Calculated properties

ScPtAl [Pnma], neutral Al interstitial, 24-atom cell by r²SCAN → maximum host-atom displacement 1.031 Å